r2SCAN meta-GGA run on In3AlAs4 (space group P3m1) finished: a = 4.231 Å, c = 13.94 Å
SOGGA run on AgTeI (space group C2/m, no. 12), (010) surface, 4.2-Å-thick slab finished: IP = 5.1 eV
mBEEF run on inverse Heusler Fe2CoSi (space group F-43m), neutral Si vacancy, 32-atom cell finished: density of states within about 0.4 eV of the Fermi energy = 0.511 states/eV per atom, spin polarization ratio near the Fermi energy = -1.79 %, total spin moment ms of the cell = 43.19 μB, largest on-site spin moment = 2.785 μB
EV93 run on ordered RhAs0.5Sb0.5 (space group P2_1/c, no. 14), (001) surface, 8.7-Å-thick slab finished: theoretical bandgap = 0.0 eV
HSE06 hybrid DFT run on SnPb2Mg2Se2Te3 (space group Imm2, no. 44) finished: volume per atom = 29 Å3/atom
DFT (PBEsol) run on ordered Ge0.375Si0.625 (space group P-4m2, no. 115), neutral silicon antisite on the germanium site (site 1 of 2), supercell of 32 atoms, under germanium-rich conditions finished: defect formation energy = -0.1 eV
MACE-MPA-0 (machine-learned potential) run on Ca3Zn4 (space group Immm, no. 71), (010) surface, 11.1-Å-thick slab finished: surface energy = 0.7 J/m²
r2SCAN meta-GGA run on La2Pt3ZnSn4 (space group P-4m2) finished: volume per atom = 23 Å3/atom
DFT (PBEsol) run on LiBaGaP2 (space group C2/m, no. 12), (100) surface, 5.4-Å-thick slab finished: surface energy = 0.9 J/m²
r2SCAN meta-GGA run on BaHBr2 (space group Pm) finished: mean Ba–neighbor distance (7 nearest neighbors) = 3.250 Å
HISS run on double perovskite Ca2AlNbO6, (010) surface, 5.4-Å-thick slab finished: theoretical bandgap = 5.4 eV
MACE-MPA-0 (machine-learned potential) run on HfZr4TiN6 (space group P3m1, no. 156), selenium at the nitrogen position (site 1 of 6), on 1 of 18 sublattice sites finished: substitution energy = 3.2 eV
r2SCAN meta-GGA run on ordered BaAg2Sb0.5As1.5 (space group C222, no. 21), germanium at the arsenic position (5-fold site), on 1 of 9 sublattice sites (remark: doubtful: it includes the strain energy of another functional's geometry) finished: substitution energy = 1.0 eV
HSE06 hybrid DFT run on Ga4As3Bi (space group C2), In substituting for Ga (next to 2 As and 2 Bi), 1 in 24 finished: theoretical HOMO-LUMO gap = 0.091 eV
DFT (PBEsol) run on Rh4InSe8 (space group F-43m, no. 216) finished: bulk modulus K = 61 GPa
r2SCAN meta-GGA run on Zr6CoSn2 (space group P-62m, no. 189), scandium at the zirconium position (13-fold site), on 1 of 18 sublattice sites finished: density of states within about 0.4 eV of the Fermi energy = 0.970 states/eV per atom